DFT results

PtRu in P4/mmm, -0.8% equibiaxial strain in (001) by r²SCAN → lowest zone-center optical phonon frequency (negative if imaginary) 156.8 cm-1
defect chalcopyrite cadmium indium telluride, ε_[001] = +1.6%, uniaxial by GGA-PBEsol → lowest zone-center optical phonon frequency (negative if imaginary) 45.07 cm-1
Zn₅MgO₆ in R3 by MACE-MPA-0 (machine-learned potential) → lowest zone-center optical phonon frequency (negative if imaginary) 98.54 cm-1
TaSiC2 in P63mc by PET-OMat-S (machine-learned potential) → lowest zone-center optical phonon frequency (negative if imaginary) 60.40 cm-1
hcp yttrium in P6₃/mmc, ε_[112̄0] = +1.5%, uniaxial by r²SCAN → lowest zone-center optical phonon frequency (negative if imaginary) 86.42 cm-1
Al₂CuRu in P4/mmm by GGA-PBEsol → lowest zone-center optical phonon frequency (negative if imaginary) 147.7 cm-1
Al₂GaIn₃As₆ in P3m1 by PET-OMAD-S (machine-learned potential) → lowest zone-center optical phonon frequency (negative if imaginary) 29.88 cm-1
GaS (gallium monosulfide), ultrathin sheet, both in-plane lattice constants changed by +1.2% by LDA → lowest zone-center optical phonon frequency (negative if imaginary) 68.84 cm-1
ZnSnO2 in P4mm by vdW-DF-cx → lowest zone-center optical phonon frequency (negative if imaginary) 146.2 cm-1
ordered Si₀.₅Ge₀.₅ in P6̄m2, -0.5% equibiaxial strain in (101̄0) by LDA → lowest zone-center optical phonon frequency (negative if imaginary) 69.97 cm-1
Mg2YNbO6 in Cc by MACE-MPA-0 (machine-learned potential) → lowest zone-center optical phonon frequency (negative if imaginary) 94.62 cm-1
InCu₂YO₄ in C2/m by MACE-MPA-0 (machine-learned potential) → lowest zone-center optical phonon frequency (negative if imaginary) 83.11 cm-1